| compound | case | theory | remark | result |
|---|---|---|---|---|
| scission of surface-bound CC(O)O into surface-bound CO2 and a carbon adatom on Rh(211) | - | harmonic transition-state theory on rev-vdW-DF2 | this method missed its lab check on barriers | log10 of the forward rate constant in s⁻¹ (200 °C) 5.0; log10 of the forward rate constant in s⁻¹ (300 °C) 6.6; log10 of the forward rate constant in s⁻¹ (400 °C) 7.7; log10 of the backward rate constant in s⁻¹ (300 °C, per site at unit coverages) 3.1 |
| reaction Ru(C2H5)Cp(CO)2* + O* → Ru(C2H5)Cp(CO)* + CO2* on Ru(0001) precovered with 5.0 O per nm² | slab area 1.59 × 10⁻¹⁴ cm² per cell | harmonic transition-state theory on optB88-vdW//rev-vdW-DF2 | the same calculation in rev-vdW-DF2 missed its lab check on clean surfaces' barriers; the barrier may be too low, as DFT didn't follow the whole path; DFT didn't follow the whole path; may be too fast, as any rise to the separated fragments isn't counted | log10 of the forward rate constant in s⁻¹ (200 °C, per site at unit coverages) -3.2; log10 of the forward rate constant in s⁻¹ (300 °C, per site at unit coverages) -0.5; log10 of the forward rate constant in s⁻¹ (400 °C, per site at unit coverages) 1.4 |
| Mo(C2H4)F4* → MoF4* + C2H4* on Mo(110) | - | harmonic transition-state theory on optB88-vdW//rev-vdW-DF2 | the same calculation in rev-vdW-DF2 missed its lab check on barriers; the saddle has no imaginary mode on a rigid slab | log10 of the forward rate constant in s⁻¹ (200 °C) 6.0; log10 of the forward rate constant in s⁻¹ (300 °C) 7.2; log10 of the forward rate constant in s⁻¹ (400 °C) 8.1; log10 of the backward rate constant in s⁻¹ (300 °C, per site at unit coverages) 2.4 |
| CHNH* → CH* + NH* on Ir(111) | - | harmonic transition-state theory on r2SCAN+rVV10//rev-vdW-DF2 | the same calculation in rev-vdW-DF2 missed its lab check on barriers | log10 of the forward rate constant in s⁻¹ (200 °C) -1.5; log10 of the forward rate constant in s⁻¹ (300 °C) 1.0; log10 of the forward rate constant in s⁻¹ (400 °C) 2.8; log10 of the backward rate constant in s⁻¹ (300 °C, per site at unit coverages) -5.4 |
| decomposition SiClN(CH3)2* → SiN(CH3)2* + Cl* over MnP-structured RhSi (011), Si termination, axes b < a < c | - | harmonic transition-state theory on r2SCAN+rVV10//rev-vdW-DF2 | the same calculation in rev-vdW-DF2 missed its lab check on barriers; no saddle, as the path falls straight to the products | log10 of the forward rate constant in s⁻¹ (200 °C) 8.9; log10 of the forward rate constant in s⁻¹ (300 °C) 9.7; log10 of the forward rate constant in s⁻¹ (400 °C) 10.3; log10 of the backward rate constant in s⁻¹ (300 °C, per site at unit coverages) 12.9 |